Simulation summary

* Mg1 S2 Te1 Zn2 in Imm2: GGA-PBEsol (remark: without LO-TO splitting) highest zone-center phonon 342 cm-1
* As2 Ge2 Sc1 Zr1 in P4mm: HSE (remark: without LO-TO splitting) highest zone-center phonon 244 cm-1
* ordered Cs<sub>0.5</sub>Rb<sub>0.5</sub>CdP in P4mm: PET-MAD-S 1.6+D3(BJ) (machine-learned potential) (remark: without LO-TO splitting) highest zone-center phonon 248 cm-1
* ordered La<sub>2</sub>Se<sub>1.5</sub>S<sub>1.5</sub> in Pmc2<sub>1</sub>: GGA-PBEsol (remark: without LO-TO splitting) highest zone-center phonon 274 cm-1
* HgO<sub>2</sub> (mercury peroxide) in Pa-3, external pressure of 15 GPa: DFT-LDA (remark: without LO-TO splitting) highest zone-center phonon 845 cm-1
* C5 Si3 W2 in P3m1: HSE (remark: without LO-TO splitting) highest zone-center phonon 824 cm-1
* NiCu2Sn in P4/mmm: r²SCAN (remark: without LO-TO splitting) highest zone-center phonon 225 cm-1
* Bi1 Sb2 Sc1 Te6 in R3m: rVV10 (remark: without LO-TO splitting) highest zone-center phonon 212 cm-1